First-principles data

Q: What does LAK on r2SCAN geometries give for an In atom (bonded to 6 O at 2.12 to 2.34 Å) (the higher in coupling of 2 such) in a-In-Zn-O (cation ratio In:Zn = 1:1) (pristine, quenched model 4) (remark: such values missed their lab check, which had only other elements; a learned potential made the glass; the sign means little, as η is near 1)?
A: The indium-115 quadrupolar coupling C_Q is 196 MHz.

Q: What does DFT (r2SCAN) give for an O atom (bonded to 2 Ga and 1 Zn; 2.09 Å from the defect) at interstitial H (charge -1; as a hydroxyl; nearest metals Ga at 2.4 Å, Zn at 2.5 Å, Zn at 2.6 Å, Zn at 2.7 Å and Ga at 2.9 Å) in amorphous oxide with a metal composition of In:Ga:Zn = 1:3:6 (remark: not checked against measurements; a learned potential made the glass; metals trap two of the electrons, and in HSE06 such forms are almost never as stable as charge +1; includes a lasting rearrangement of the glass; without the cell's charged background, about 0.2 eV higher per unit of positive charge; with the core hole its sign may differ)?
A: The O 1s binding energy shift without final-state effects, relative to the O average in the defect-free film is 0.14 eV and the O 1s binding energy shift without final-state effects, relative to the same atom in the absence of the defect is 0.33 eV.

Task: estimate the PBE0-D3(BJ)//ωB97X-D3(BJ) result for the gas-phase dissociative ionization e⁻ + AlMe2(NMe3) → AlMe2 + NMe3⁺ + 2 e⁻ (remark: not checked against measurements).
Answer: 0 K thermochemical threshold energy 8.55 eV

Q: What does harmonic transition-state theory on optB88-vdW//rev-vdW-DF2 give for the surface reaction WCl6* + Si* → WCl5* + SiCl* on the Si-terminated (112) surface of tetragonal WSi2 (remark: the same calculation in rev-vdW-DF2 missed its lab check on barriers)?
A: The log10 of the site-normalized forward rate constant in s⁻¹ at unit coverages, 200 °C is 5.4, the log10 of the site-normalized forward rate constant in s⁻¹ at unit coverages, 300 °C is 6.7, the log10 of the site-normalized forward rate constant in s⁻¹ at unit coverages, 400 °C is 7.6 and the 300 °C reverse rate constant per site at unit coverages, log10(k/s⁻¹) is -0.6.

Task: estimate the DFT (r2SCAN) result for polar orthorhombic (Pca21) ZrO2 with N on 3.12% of the anion sites and compensating vacancies on 1.56% of the O sites (epitaxial (001) film, in-plane biaxial strain of -2%, Zr32O61N2 supercell) (remark: not checked against measurements).
Answer: mean static dielectric constant at fixed strain 24.0, κ along the surface normal of the film (static, fixed strain) 27.2, average high-frequency dielectric constant ε∞ 5.13, static dielectric tensor component ε11 at fixed strain, with 1 along the long axis a 20.6, static dielectric constant along b at fixed strain 24.2 and εc at fixed strain (static, polar axis) 27.2

Task: estimate the r2SCAN-D4/SMD//B3LYP-D4 with no outer waters result for the aqueous conversion of [Sn(C2H4O2)(OH)(H2O)2]⁺ (distorted seesaw, singlet, ligand bound by 1 carboxyl O, protonated at carboxyl O) to [Sn(C2H3O2)(H2O)3]⁺ (square pyramidal, singlet, ligand bound by 2 carboxyl O) (balanced by liquid water; ligand, in any protonation state: acetate) (remark: not checked against measurements).
Answer: standard ΔG at 25 °C -9.5 kJ/mol

Task: estimate the r2SCAN+rVV10//rev-vdW-DF2 result for Si(CH3)2(ads) → SiCH3(ads) + CH3(ads) on Ru(0001) (remark: the same calculation in rev-vdW-DF2 missed its lab check).
Answer: activation energy from the adsorbed reactant 0.17 eV

Q: What does DFT (LDA) give for substoichiometric polar Pca2_1 Hf0.25Zr0.75O2 with uncompensated oxygen vacancies occupying 1.56% of the O sublattice (zero stress, single Zr24Hf8O63 SQS, homogeneous polarization switching via Pbcm, O ions crossing the cation planes) (remark: not checked against measurements)?
A: The barrier height for polarization switching is 125.7 meV per formula unit, the energy of the switched state referenced to the as-built state, dopants staying on the same sites is 0.5 meV per formula unit and the spontaneous polarisation along c, taken as half the switched charge is 65.3 μC/cm².